Computed values

the (21-34) twin boundary in hcp Ti
functional: r²SCAN
shortest Ti-Ti distance: 2.59 Å